Simulation summary

YBr [P4/nmm] | r²SCAN+rVV10 | density ρ 4.93 g/cc | decomposition energy ΔEd (compound minus competing phases) 87 meV atom⁻¹ | energy of cohesion 4.30 eV atom⁻¹
SrCa2WO6 [P21] | r2SCAN | density ρ 5.56 g/cc | decomposition energy ΔEd (compound minus competing phases) 13 meV atom⁻¹ | energy of cohesion 6.15 eV atom⁻¹